Computed values

RPBE//rev-vdW-DF2 predicts that the reaction H2O* + Cl* → HCl* + OH* on Mo(321) precovered with 7.2 Cl per nm² (1.11 nm² cell) (remark: not checked against measurements) has a ΔE_rxn (species adsorbed separately) of 0.41 eV.
ωB97M-V//ωB97X-D3(BJ) gives the gas-phase dissociative ionization e⁻ + ZrCp(NMe2)2 → ZrCp(NMe2) + NMe2⁺ (rearranged) + 2 e⁻ (remark: not checked against measurements) a thermochemical threshold at 0 K of 9.63 eV.
LAK on r2SCAN geometries gives a Zn atom (bonded to 4 O at 1.90 to 2.09 Å) in non-crystalline In–Ga–Zn oxide with [In]:[Ga]:[Zn] = 1:1:4 (pristine, quenched model 6) (remark: such values missed their lab check; a learned potential made the glass) a C_Q(⁶⁷Zn) of 41.5 MHz.
r2SCAN ΔSCF gives an O atom (neighbours Zn at 1.89 Å (which has 5 O), Zn at 1.98 Å (2 O), Zn at 2.01 Å (5 O), In at 2.16 Å (6 O); 3.8 Å from the defect) at an O vacancy holding one H (charge -1; as H on metal; the missing O was bonded to 5 Zn; nearest metals Zn at 1.8 Å, Zn at 1.9 Å, Zn at 2.1 Å, Zn at 2.2 Å and Zn at 2.3 Å) in amorphous In-Zn oxide (In:Zn = 1:2) (remark: not checked against measurements; a learned potential made the glass; it may ionize in a larger cell; metals trap two of the electrons, and in HSE06 such forms are almost never as stable as charge +1; without the cell's charged background, about 0.2 eV higher per unit of positive charge) an O 1s core-level binding energy shift relative to the O average in the defect-free film of -0.35 eV.
HSE06-D3(BJ)//r2SCAN+rVV10 gives the etch step (*N)2(*NH)Sn(NH2) + HF(g) → (*N)2(*NH)SnF + NH3(g) (HF replacing NH2; Sn in place of the reacting Si atom) on NH2/NH-terminated β-Si3N4(0001) (6.0 NH2/nm², 6.0 NH/nm²) (simulation cell of 1.50 nm²) (remark: not checked against measurements) a ΔE_ads prior to reaction (< 0 when bound) of -0.84 eV, a reaction energy from separated reactants to separated products of -0.56 eV, an E(adsorbed products) − E(separated reactants) of -0.78 eV and an E_des of the gaseous product of 0.22 eV.
rev-vdW-DF2 predicts that the band of the Si-O stretch of O bonded to Hf and Si (one mode per cell) at the reacting site before the step O-H* + O-HfCl3* → (O)2HfCl2* + HCl (earlier: HfCl4 binds at O-H and loses Cl as HCl) on a-SiO2 (4.1 OH/nm²) (in-plane cell area of 1.5 nm²) (remark: such values missed their lab check in r2SCAN+rVV10; one small patch, and a learned potential made the glass) has a harmonic vibrational wavenumber ν̃ of 1049 cm⁻¹.
RPBE//rev-vdW-DF2 gives atomic H adsorbed on Rh(111) precovered with 9.9 F per nm² (1.01 nm² cell) (remark: the same calculation in rev-vdW-DF2 missed its lab check on clean surfaces) a formation energy relative to H2(g) of -0.19 eV and a change in adsorption energy relative to the clean surface (positive = weaker binding) of 0.18 eV.
optB88-vdW//rev-vdW-DF2 predicts that Si3H8* → SiH3SiH2* + SiH3* on CO-precovered (3.4 nm⁻²) Co/Si-terminated CoSi(100) (in-plane cell area 1.17 nm²) (remark: not checked against measurements; it may split as it lands) has a ΔE_rxn (species adsorbed separately) of -1.33 eV.
rev-vdW-DF2 gives Al(N(CH3)2)(hfac) adsorbed on Al/Cu-terminated θ-CuAl2(101) (hfac: hexafluoroacetylacetonate) (remark: this method missed its lab check) a ΔE_form vs. solid Al and gaseous CH4, NH3, H2O, HF, H2 of 7.31 eV.
PBE0-D3(BJ)//ωB97X-D3(BJ) predicts that the gas-phase ligand-exchange reaction ZrH3F + SiH4 → ZrH4 + SiH3F (remark: not checked against measurements) has a 298 K reaction enthalpy of 130.2 kJ/mol.
r2SCAN+rVV10 predicts that GaEt3 adsorbed on fluorinated monoclinic ZrO2(-111), with 18.0 F per nm² (0.75 intact molecules per nm²) (remark: the surface is metastable, as it has a lower form) has a deformation energy of the substrate of 0.14 eV, an adsorbate strain energy (distortion/interaction analysis) of 0.11 eV, an interaction term of the adsorption energy, with adsorbate and surface in their deformed geometries of -1.01 eV and a non-local van der Waals contribution to the adsorption energy of -0.51 eV.
r2SCAN predicts that a Ga atom (bonded to 4 O; 2.86 Å from the defect) at interstitial H (charge +1; as a hydroxyl; nearest metals Zn at 2.4 Å, Zn at 2.6 Å, Zn at 2.8 Å, Ga at 2.9 Å and In at 3.0 Å) in non-crystalline In–Ga–Zn oxide with [In]:[Ga]:[Zn] = 1:1:2 (remark: not checked against measurements; a learned potential made the glass; includes a lasting rearrangement of the glass; without the cell's charged background, about 0.2 eV higher per unit of positive charge; with the core hole its sign may differ) has an initial-state Ga 1s binding energy relative to the average for gallium in the defect-free film of -0.22 eV and an initial-state gallium 1s core-electron binding energy minus that of the same atom without the defect of -0.03 eV.
rev-vdW-DF2 gives Si2H6* → 2 SiH3* on Si-terminated tetragonal MoSi2(112) with 4.8 Cl/nm² preadsorbed (in-plane cell area 1.24 nm²) (remark: the surface itself rearranges; the layer rearranges into a higher form than its reference, and a lower one may exist; DFT didn't follow the whole path; further bonds break past the saddle) a transition-state Si–Si bond length for the bond being broken of 2.62 Å, a TS imaginary mode frequency with a frozen slab (absolute value) of 146 cm⁻¹, a net QTAIM charge on the adsorbate in the transition state of -0.15 e and a zero-point energy correction to the forward activation energy of -0.09 eV.
rev-vdW-DF2 predicts that AlH2(iPr-amd) adsorbed on Al/Cu-terminated η2-CuAl(001) (axes b < c < a) (iPr-amd: N,N'-diisopropylacetamidinate) has an adsorption-induced change in zero-point energy of 0.05 eV, a q_Bader(ads) of -0.68 e, a ΔΦ upon adsorption (1 adsorbate per 1.48 nm²) of -1.10 eV and a highest unscaled harmonic adsorbate frequency ω_max of 3061 cm⁻¹.
r2SCAN gives AlCo (space group Pm-3m) (hydrostatic tensile loading) (remark: run without spin, though a magnetic state lies lower at the highest stress) a change in volume at 0.8% average linear strain of 2.4 %, a change in volume at 2% average linear strain of 6.1 %, a change in volume at 4% average linear strain of 12.5 %, a change in volume at 6% average linear strain of 19.1 %, a change in volume at 8% average linear strain of 26.0 % and a change in volume at 10% average linear strain of 33.1 %.
HSE06 predicts that O vacancy in the vicinity of the a-SiO2/a-ZrO2 interface (5.6 Å from interface 2 in a-SiO2, coordinated by 2 Si) (remark: one site in one model; a metastable level; includes a wider rearrangement of the stack; not converged with the cell's size; this method missed its lab check; includes rebonding) has an ε_vert(+1→+2) − E_VBM(a-ZrO2) of 0.94 eV, a Franck-Condon shift in the final state of the +1 → +2 charge transition of 2.12 eV and a ΔQ between the relaxed geometries of charge states +2 and +1 of 3.8 amu^½ Å.
HSE06 gives C on a lattice site complexed with N on a lattice site (C_{Ge}–N_{Ge}) in Ge (at the measured lattice, charge -2, spin 1/2, about C1 symmetry, nucleus: Ge with 4 Ge at 2.45 to 2.48 Å, 4.32 Å from the atom with the most spin) (remark: probably depends on the cell's size; the isotropic part lacks core polarization) a ⁷³Ge A-tensor principal component with the smallest absolute value of -5.92 MHz, an intermediate-magnitude principal value of the ⁷³Ge hyperfine tensor of -6.24 MHz and a principal component of A(⁷³Ge) with the largest absolute value of -12.7 MHz.
r2SCAN gives W on the Hf site complexed with a vacant O site (W_{Hf}–Vac_{O}) in baddeleyite-type HfO2 (3-coordinate O site, mean O–Hf bond length 2.08 Å, spin-only moments 2 μB (charge 0) and 3 μB (charge -1), charge 0 in a higher-lying local minimum) (remark: the host also self-traps holes; such barriers missed their lab check, and real ones can be far lower) a Marcus hole-capture barrier, q = -1 of 1.84 eV.
r2SCAN+rVV10 predicts that HBr adsorbed on amorphous Ta2O5 with 4.7 OH per nm² (coverage 0.79 per nm², intact) (remark: not checked against measurements; one small patch, and a learned potential made the glass; the surface is metastable, as it has a lower form; at best metastable, as a reacted form is lower in r2SCAN+rVV10) has an adsorption energy, defined as E(adsorbate/surface) − E(surface) − E(free adsorbate) of -0.48 eV.
LAK on r2SCAN geometries gives a Ga atom (bonded to 4 O at 1.84 to 1.90 Å) in amorphous gallium zinc oxide with an atomic Ga:Zn ratio of 5:1 (pristine, quenched model 5) (remark: such values missed their lab check; a learned potential made the glass) a ⁷¹Ga quadrupole coupling C_Q (eQV_zz/h) of 20.9 MHz.
TASK on r2SCAN+rVV10 geometries predicts that γ-InSe (R3m) with P on 3.12% of the Se sites (5.3×10²⁰ cm⁻³) (bulk layered crystal, periodic array of neutral dopants, site beside 3 In (in its layer's lower half, along z), at the undoped r2SCAN+rVV10 lattice, site symmetry 3m, no spin-orbit coupling) (remark: not checked against measurements; another form is close in energy, and other methods may prefer it) has a valence band maximum relative to the Fermi level of 0.283 eV and a Fermi level position below the conduction band minimum of 1.682 eV.
RPBE//r2SCAN+rVV10 predicts that the removal of one surface atom as NbI5(g) on initially bare Nb(110), after adsorbing 9.8 I per nm² (0.92 nm² cell) (remark: not checked against measurements; a rebuilt layer, which a real surface needn't reach; an upper bound) has an E_removal (easiest site found, any ligands from the surface) of 0.92 eV.
r2SCAN+rVV10 predicts that a shorted metal-insulator-metal capacitor with VN(001) electrodes and a wurtzite Al0.67Sc0.33N(0001) dielectric (rock-salt VN strained to fit a film 8 cation layers thick, ordered alloy with the less common cation in zigzag chains, sharp interfaces, single domain, polarized away from the interface in question) (remark: not checked against measurements) has a N(film)–V(electrode) contacts per unit interface area of 9.6 per nm², a minimum N(film)–V(electrode) interatomic distance d_min of 1.92 Å, an average N(film)–V(electrode) bond length of 2.11 Å, a Sc(film)–N(electrode) contacts per unit interface area of 3.6 per nm², a minimum Sc(film)–N(electrode) interatomic distance d_min of 2.34 Å and a mean contact distance d(Sc_film–N_electrode) of 2.41 Å.
PBEsol gives polar orthorhombic (Pca21) Hf0.75Zr0.25O2 with Ca on 3.12% of the cation sites and compensating vacancies on 1.56% of the O sites (stress-free, one quasi-random Hf23Zr8CaO63 cell) (remark: not checked against measurements) a computed energy gap (counting any defect levels) of 3.53 eV.